Calculated properties

compound & symmetry & case & theory & remark & surface energy per unit area [J/m^2] \\
\hline
Pb2SSe & R-3m, no. 166 & (11-20) face, 6.5 Å film & GGA-PBE & - & 0.53 \\
GaAlO3 & R3c & (11-20) surface, 7.3 Å film & PET-OMat-S (machine-learned potential) & - & 1.52 \\
CdSnSeTe & R3m & (11-20) surface, 4.3 Å film & GGA-PBEsol & - & 0.20 \\
zirconium titanium oxide ZrTiO4 & P2/c, no. 13 & (001) face, 5.1 Å film & WC & doubtful: it includes the strain energy of another functional's geometry & 1.17 \\
fluorite-type SrCl2 & Fm-3m, no. 225 & (110) face, 12.2 Å film & GGA-PBE & doubtful: it includes the strain energy of another functional's geometry & 0.26 \\
tantalum vanadium oxide TaVO5 & Pmn21, no. 31 & (100) face, 9.4 Å film & GGA-PBEsol & doubtful: it includes the strain energy of another functional's geometry & 0.72 \\
nickel hydride NiH & Fm-3m, no. 225 & (110) face, 5.3 Å film & GGA-PBE & - & 1.50 \\
L10 IrV & P4/mmm & (110) surface, 7.7 Å film & vdW-DF-cx & doubtful: it includes the strain energy of another functional's geometry & 3.74 \\
ruthenium nickel germanide RuNiGe2 & P21, no. 4 & (001) face, 4.7 Å film & GGA-PBEsol & - & 1.27 \\
BiSbSTe2 & C2/m, no. 12 & (010) face, 8.4 Å film & GGA-PBE & - & 0.18 \\
Hf-Ti compound HfTi3 & Imm2, no. 44 & (100) face, 4.5 Å film & GGA-PBE & doubtful: it includes the strain energy of another functional's geometry & 1.94 \\
yttrium germanide YGe3 & Cmcm, no. 63 & (001) face, 7.8 Å film & PET-OMAD-S (machine-learned potential) & - & 1.08 \\
TaAsP & C2/m, no. 12 & (100) face, 11.9 Å film & GGA-PBE & doubtful: it includes the strain energy of another functional's geometry & 1.56 \\
NaH & Fm-3m & (001) surface, 16.8 Å film & GGA-PBEsol & - & 0.23 \\
HfTi3N2 & Amm2 & (010) surface, 13.9 Å film & GGA-PBEsol & - & 2.41 \\
Bi2O2Se & I4/mmm, no. 139 & (101) face, 3.7 Å film & DFT-LDA & doubtful: it includes the strain energy of another functional's geometry & 0.54 \\